* Ti2Cr (space group Cmcm), -1.5% biaxial strain in the (001) plane: LAK computed energy gap 0.0 eV
* Na2CaZnF6 (space group Fm-3m): DD-r²SCANH+SOC computed energy gap 10.6 eV
* nickel tungstate (NiWO4) (space group P2/c): PBEsol+SOC (remark: not the ground state) computed energy gap 0.5 eV; vs experimental value: band gap 2.97 eV (wolframite)
* Li2AlGaSe4 (space group I-4): SOGGA11 computed energy gap 3.3 eV
* Zn4Sb2IBr (space group I-4): LDA computed energy gap 0.9 eV
* indium tantalate (InTaO4) (space group Cmmm): LDA computed energy gap 2.4 eV
* Li4AgCl5 (space group R3m), ε_[1-100] = +2%, uniaxial: optB88-vdW computed energy gap 2.7 eV
* ReSTe (space group F-43m): HISS computed energy gap 0.8 eV
* stannite-type CZTS: r²SCANh+SOC computed energy gap 1.0 eV
* zinc metastannate (ZnSnO3) (space group Amm2), lattice fixed to that of ZnGeO3: TASK computed energy gap 1.8 eV; vs experimental value: ZnSnO3 (phase not stated): band gap 3.5 eV (1e+20 carriers per cm³)
* Cs4Sn3PbSb4 (space group P3m1), (10-10) biaxial strain, ε = -1.6%: HSE06 computed energy gap 0.5 eV
* SrSnWO6 (space group P312): DD-RSH-CAM computed energy gap 5.6 eV
* SrVF6 (space group R-3m), +1% biaxial strain in the (11-20) plane: HSE06 (remark: doubtful: the cells may differ in a second way, such as a distortion that only some of them made, so their differences needn't come from the stated change) computed energy gap 3.3 eV
* Mg2Zn2S3Te (space group Amm2), under 3 GPa pressure: HSE06 computed energy gap 2.1 eV
* BeZn2SeTe2 (space group P3m1): HSE12s computed energy gap 2.0 eV
* MnRh2Al3 (space group P4/mmm), lattice fixed to that of MnCo2Al3: PBEsol computed energy gap 0.0 eV